Simulation summary

[RPBE] single Zr adatom at a square-microfacet (A-type) step on the Ti(0001) surface (remark: the same calculation in r2SCAN+rVV10 missed its lab check on barriers): hopping barrier along the step's foot = 0.401 eV, barrier for descending the step by a hop, from its upper edge = 1.395 eV, barrier for descending the step by exchange, from its upper edge = 0.564 eV
[r²SCAN+rVV10] lone Ni adatom at a step of Ta(110) whose edge runs along a close-packed row (remark: this method missed its lab check on barriers; the slab's magnetism may be an artefact): hopping barrier along the step's foot = 0.512 eV
[RPBE] a single Al adatom at a B step (with a triangular microfacet), with Ti in every second site of its edge, of Al(111) (remark: the same calculation in r2SCAN+rVV10 missed its lab check on barriers; the slab's magnetism may be an artefact; the added element's arrangement is assumed): hopping barrier along the step's foot = 0.344 eV, barrier for descending the step by a hop, from its upper edge = 0.320 eV, barrier for descending the step by exchange, from its upper edge = 0.001 eV